Computed values

Formula  Symmetry  System  Method  Calculated E$_{g}$ [eV]
Mg6Pd2AlGa  Pmm2  +1% uniaxial strain along [010], other dimensions held  HSE  0.00
hexagonal Na$_{6}$CrS$_{4}$  P6$_{3}$mc  NSP calculation  GGA-PBEsol  0.00
tetragonal CdB$_{2}$O$_{4}$  I4/m  -  rev-vdW-DF2  2.54
orthorhombic CH$_{3}$SiNO  Pnma  (001) plane strained biaxially by -2%  r²SCAN+D3(BJ)  6.20